First-principles data

1. orthorhombic RuAuAl2 in Cmmm: r²SCAN principal EFG component V_zz at the Ru site -4.09 ×10²¹ V/m², EFG asymmetry parameter η at the Ru site 0.82, magnitude of e²qQ/h at the Ru site 45.4 MHz, highest ν_NQR(Ru) 12.4 MHz, principal EFG component V_zz at the Al site -1.99 ×10²¹ V/m², EFG asymmetry parameter η at the Al site 0.75
2. Y4Sc2Zn3C3 in C2/c: r²SCAN principal EFG component V_zz at the Sc site 1.13 ×10²¹ V/m², EFG asymmetry parameter η at the Sc site 0.40, magnitude of e²qQ/h at the Sc site 6.03 MHz, highest ν_NQR(Sc) 1.27 MHz